Simulation summary

At the DFT-r2SCAN level, garnet-type Tm2Sr3Ge3O12 shows a least Grüneisen parameter of a zone-centre line above 50 cm⁻¹ of 0.43, a highest zone-centre line's Grüneisen parameter of 0.77, a highest zone-centre line's slope with pressure of 5.12 cm⁻¹ per GPa, a highest vibration at Γ, without the longitudinal shift of 795 cm⁻¹, a slope with pressure of the highest Raman-active line of 5.12 cm⁻¹ per GPa and a bulk modulus under hydrostatic pressure of 119 GPa.